First-principles data

Q: What does PBEsol give for a 2D slab of 2H-tungsten ditelluride (P6_3/mmc, #194) (1-layer-thick film)?
A: The electron affinity χ is 3.58 eV.

Q: What does PBEsol give for the (10-10) face of wurtzite aluminum nitride (P6_3mc, #186) (5.4-Å-thick slab)?
A: The electron affinity χ is 3.21 eV.
Experiment gives AlN (P63mc) an electron affinity of 1.9 eV.